DFT results

tetradymite-type Sb2Te2Se in R-3m, No. 166
functional: r²SCAN+D4
strain at the best simple match to MoS2(0001) that keeps its symmetry: 24.46 %

trigonal Bi1 Ge1 Te3 in P-31m, No. 162
functional: r²SCAN+D4
strain at the best simple match to MoS2(0001) that keeps its symmetry: 13.89 %